Simulation summary

formula, case, method, remark, result
bare Mo(110), "Co atom (in C11H10Co2O5; bonded to 4 C and Co, and to 2 Mo of the surface) of the adsorbed product of the step CCTBA → CO* + C11H10Co2O5* (CCTBA dissociates at its Co-C bond), coverage 0.89 per nm²", r2SCAN+rVV10, the product may have lower forms, shortest bond length Co-C 1.88 Å; longest bond length Co-C 1.93 Å; bond length Co-Co 2.54 Å; shortest bond length Co-Mo (to the surface) 2.46 Å; longest bond length Co-Mo (to the surface) 2.73 Å; height above the adsorbate-free surface's top heavy atom 2.0 Å
bare C54-phase TiSi2(001), "Co atom (bonded to 5 C, and to Si of the surface; one of 2 alike) of intact adsorbed dicobalt hexacarbonyl tert-butylacetylene, coverage 0.64 per nm²", r2SCAN+rVV10, "the thin slab distorts; the surface is metastable, as it has a lower form; partly dissociated, with a bond stretched by over 18%", shortest bond length Co-C 1.76 Å; longest bond length Co-C 2.03 Å; bond length Co-Si (to the surface) 2.36 Å; height above the adsorbate-free surface's top heavy atom 2.1 Å